Calculated properties

r²SCAN+U gives AlW(BO3)2 (R-3) a shear modulus G of 115 GPa and a Young's modulus of 293 GPa.

r2SCAN predicts that AlB4P4N (R3m) has a shear modulus G of 152 GPa and a Young's modulus of 352 GPa.

r²SCAN+rVV10 gives CuHgZnAlTe4 (I-4) a bulk modulus of 53 GPa.

r²SCAN+rVV10 predicts that MgSe (P63/mmc) has a density of 3.52 g/cm^3 and an atomization energy per atom of 3.67 eV/atom. Measurements on MgSe (cubic) find a density of 4.2 g/cm³. Measurements on MgSe (phase not stated) find a cohesive energy of 662 kJ/mol (heats of formation).

G₀W₀@r²SCAN (with r²SCAN's spin-orbit coupling added) gives Sr4GeSiB4O14 (P-4) a calculated G0W0+SOC direct band gap of 7.79 eV and a calculated Eg,dir − Eg (G0W0+SOC) of 0.16 eV.

r2SCAN gives Sc2Hf4C7 (I4/mmm) a formation energy from the elements of -0.85 eV/atom.

r2SCAN predicts that Al2CO (I-42d) has a formation energy from the elements of -1.41 eV/atom.

r2SCAN gives CaVO(AsO4) (P21) a bulk modulus of 83 GPa.